[r2SCAN+rVV10] rhombohedral KPF6 (R-3): calculated direct gap Eg^dir = 8.72 eV
[r2SCAN+rVV10] Cu2VPN4 (I-4): calculated direct gap Eg^dir = 0.70 eV
[hybrid DFT (HSE06)] tetragonal Cs2PtH2 (I4/mmm): calculated direct gap Eg^dir = 2.38 eV
[r2SCAN+U+rVV10] trigonal LiMn2Cl4 (P-3m1): calculated direct gap Eg^dir = 2.45 eV
[r2SCAN+D4] triclinic H4POBr (P1): calculated direct gap Eg^dir = 3.92 eV
[hybrid DFT (HSE06)] cubic PtO2 (Fd-3m): calculated direct gap Eg^dir = 3.59 eV, density ρ = 9.16 g cm⁻³; vs observed: PtO2 (phase not stated): density 10200 kg/m³ (298 K)
[hybrid DFT (HSE06)] rhombohedral TlScTe2 (R-3m): calculated direct gap Eg^dir = 1.18 eV
[hybrid DFT (HSE06)] orthorhombic K2NaIF2 (Pnma): calculated direct gap Eg^dir = 3.68 eV
[DFT (r2SCAN)] cubic InAcTe2 (Fm-3m): calculated direct gap Eg^dir = 1.18 eV
[r2SCAN+U] triclinic VBrCl2 (P-1): calculated direct gap Eg^dir = 1.50 eV
[DFT (r2SCAN)] tetragonal PbVO3 (P4mm): calculated direct gap Eg^dir = 1.33 eV
[hybrid DFT (HSE06)] Zn7Ga11Sn7P25 (P1): calculated direct gap Eg^dir = 1.98 eV